scandium aluminate [R-3] by PET-OMat-S (machine-learned potential) -> shear modulus (Hill average) 101.3 GPa, Young's modulus (Hill average) 258.9 GPa, elastic constant C11 352.3 GPa, elastic constant C12 158.8 GPa, elastic constant C13 105.7 GPa, elastic constant C33 315.2 GPa; vs measured: ScAlO3 (perovskite, Pnma): shear modulus = 140 GPa (isotropic aggregate value)
PtHfGe [P6_3mc] by PBEsol -> transverse speed of sound in a polycrystal 2.129 km/s, elastic Debye temperature 274.4 K
ZnBeTe2 [P-4m2], -1.6% uniaxial strain along [110] by HSE06 -> computed smallest direct gap 2.797 eV
AlMnCr [I4mm] by PBEsol (remark: without LO-TO splitting) -> top optical phonon 427 cm-1
MoV [P4/nmm] by LDA -> volume 14 Å³/atom
Al2LaSi2 [P-3m1], +1% biaxial strain in the (0001) plane by HISS -> lowest optical phonon at the zone centre (negative if imaginary) 138.3 cm⁻¹
Si5C [P3m1], at 4 GPa by MACE-MPA-0 (machine-learned potential) -> volume 16 Å³/atom
V2SSeTe2 [P3m1] by HSE06 -> computed band gap 0.0 eV